{"compound": "BaSrZrSnO6", "space_group": "F-43m", "method": "r2SCAN meta-GGA", "mean atomic volume [Å^3/atom]": 14.1}